DFT results

We ran r²SCAN+rVV10 on the band of the bend of OH bonded to Si (mixed with the bend of OH bonded to Hf and Si; Si-O stretch of OH bonded to Si; the 2nd highest in wavenumber of 3 such; one mode per cell) at the reacting site after the step O-H* + Hf(OMe)4 → O-Hf(OMe)3* + MeOH on hydroxylated α-cristobalite SiO₂(101) (single silanols, 4.9 OH/nm²) (1.6 nm² cell) (remark: not checked against measurements; the product may have lower forms) and found that its IR intensity per cell from the dynamic dipole normal to the surface is 1.8 km/mol. We ran rev-vdW-DF2 on the band of the bend of SiH bonded to three Si (2 modes per cell) at the reacting site after the step SiH3* → SiH* + H2(g) (at two bonded surface atoms (Si-SiH3 and Si-H)) on otherwise H-covered Si(110) (1.3 nm² cell) (remark: not checked against measurements; the product may have lower forms) and found that its IR intensity per cell from the dynamic dipole normal to the surface is 3.2 km/mol.